Simulation summary

RPBE//rev-vdW-DF2 predicts that the bond scission of adsorbed HCN that gives CN* and H* on rhodium (111) (remark: not checked against measurements) has a reaction energy (each species adsorbed separately) of 0.04 eV. DFT-PBEsol predicts that Al$_{0.75}$Sc$_{0.25}$N with 8.33% cation-site Lu doping in the layered-hexagonal (h-BN-type) phase, layers held planar (fully relaxed Al$_{32}$Sc$_{12}$Lu$_4$N$_{48}$ supercell, one special quasi-random structure) (remark: not checked against measurements) has a lattice constant a of 3.450 Å and a lattice constant c of 4.307 Å.